gas-phase dissociative electron attachment e⁻ + AlMe(NH2) → Al(NH2) + CH3⁻; B2GP-PLYP-D3(BJ)//ωB97X-D3(BJ) (remark: not checked against measurements); Eth (thermochemical, 0 K): 1.69 eV
electron-induced loss of a singly charged chlorine cation from gas-phase BCl3(OH2) leaving neutral BCl2(OH2) and 2 free electrons; ωB97M-V//ωB97X-D3(BJ) (remark: not checked against measurements); Eth (thermochemical, 0 K): 18.06 eV
the gas-phase dissociative electron attachment e⁻ + ZnEt(OH) → ZnEt⁻ + OH; ωB97M-V//ωB97X-D3(BJ) (remark: not checked against measurements); Eth (thermochemical, 0 K): 3.54 eV
gas-phase ion-pair process e⁻ + SO(OH) → SO⁺ + OH⁻ + e⁻; PBE0-D3(BJ)//ωB97X-D3(BJ) (remark: not checked against measurements); Eth (thermochemical, 0 K): 11.81 eV
gas-phase dissociative ionization e⁻ + ZrF3(NMe2) → ZrF3⁺ + NMe2 + 2 e⁻; ωB97M-V//ωB97X-D3(BJ) (remark: not checked against measurements); Eth (thermochemical, 0 K): 11.73 eV
the gas-phase dissociative ionization e⁻ + NiCl2(C2H4) → NiCl(C2H4)⁺ + Cl + 2 e⁻; B2GP-PLYP-D3(BJ)//ωB97X-D3(BJ) (remark: not checked against measurements); Eth (thermochemical, 0 K): 11.27 eV
the gas-phase dissociative ionization e⁻ + RuMeF → RuMe + F⁺ + 2 e⁻; r2SCAN-D4//ωB97X-D3(BJ) (remark: not checked against measurements); Eth (thermochemical, 0 K): 22.23 eV
O⁻ + NbOCl⁺ ion-pair channel of gas-phase NbO2Cl under electron impact; r2SCAN-D4//ωB97X-D3(BJ) (remark: not checked against measurements); Eth (thermochemical, 0 K): 13.23 eV
F⁻ + Ru(CO)2⁺ ion-pair channel of gas-phase RuF(CO)2 under electron impact; ωB97M-V//ωB97X-D3(BJ) (remark: not checked against measurements); Eth (thermochemical, 0 K): 8.73 eV
gas-phase reaction e + GaF3(CO) → CO⁺ + GaF3 + 2e; r2SCAN-D4//ωB97X-D3(BJ) (remark: not checked against measurements); Eth (thermochemical, 0 K): 14.39 eV
gas-phase electron-impact dissociative ionization SI + e⁻ → S⁺ + I + 2e⁻; r2SCAN-D4//ωB97X-D3(BJ) (remark: not checked against measurements); Eth (thermochemical, 0 K): 12.74 eV
dissociative electron attachment to gas-phase TiF(OH)2 forming OH⁻ and TiF(OH); CCSD(T)//ωB97X-D3(BJ) (remark: not checked against measurements); Eth (thermochemical, 0 K): 3.53 eV
gas-phase dissociative electron attachment e⁻ + ZnEt(OiPr) → Zn(OiPr) + C2H5⁻; r2SCAN-D4//ωB97X-D3(BJ) (remark: not checked against measurements); Eth (thermochemical, 0 K): 3.15 eV
gas-phase ion-pair formation e⁻ + Mo(NtBu)Cl2 → Mo(NtBu)Cl⁺ + Cl⁻ + e⁻; B2GP-PLYP-D3(BJ)//ωB97X-D3(BJ) (remark: not checked against measurements; spin-contaminated); Eth (thermochemical, 0 K): 8.11 eV
gas-phase ion-pair formation e⁻ + FeCp(NH2) → Fe(NH2)⁺ + Cp⁻ + e⁻; ωB97M-V//ωB97X-D3(BJ) (remark: not checked against measurements); Eth (thermochemical, 0 K): 9.00 eV
the gas-phase dissociative ionization e⁻ + CH2ClI → CH2Cl + I⁺ + 2 e⁻; CCSD(T)//ωB97X-D3(BJ); Eth (thermochemical, 0 K): 12.32 eV
the gas-phase dissociative electron attachment e⁻ + CF3CF=CHF → CF3CFCF + H⁻, parent molecule: (Z)-1,2,3,3,3-pentafluoropropene; CCSD(T)//ωB97X-D3(BJ) (remark: not checked against measurements); Eth (thermochemical, 0 K): 4.25 eV
gas-phase dissociative ionization e⁻ + PH2(NEt2) → PH(NEt2)⁺ + H + 2 e⁻; ωB97M-V//ωB97X-D3(BJ) (remark: not checked against measurements); Eth (thermochemical, 0 K): 9.55 eV
gas-phase ion-pair formation e⁻ + CF2CFCF2 → CF2=C=CF2⁺ + F⁻ + e⁻, parent molecule: pentafluoroallyl radical; ωB97M-V//ωB97X-D3(BJ) (remark: not checked against measurements); Eth (thermochemical, 0 K): 9.48 eV
the gas-phase dissociative ionization e⁻ + SiH2(NEt2)2 → SiH2(NEt2) + NEt2⁺ (rearranged) + 2 e⁻; ωB97M-V//ωB97X-D3(BJ) (remark: not checked against measurements); Eth (thermochemical, 0 K): 9.09 eV
gas-phase ion-pair formation e⁻ + AuMe3 → AuMe2⁻ + CH3⁺ + e⁻; r2SCAN-D4//ωB97X-D3(BJ) (remark: not checked against measurements); Eth (thermochemical, 0 K): 9.28 eV
electron-impact dissociative attachment of ReO3Br gas forming ReO3 and Br⁻; PBE0-D3(BJ)//ωB97X-D3(BJ) (remark: not checked against measurements); Eth (thermochemical, 0 K): 0.39 eV
O⁻ + RhF⁺ ion-pair channel of gas-phase RhOF under electron impact; ωB97M-V//ωB97X-D3(BJ) (remark: not checked against measurements; unsure, as CCSD(T) disagrees); Eth (thermochemical, 0 K): 11.63 eV
gas-phase ion-pair formation e⁻ + LaH(vinyl)2 → La(vinyl)2⁺ + H⁻ + e⁻; r2SCAN-D4//ωB97X-D3(BJ) (remark: not checked against measurements); Eth (thermochemical, 0 K): 6.99 eV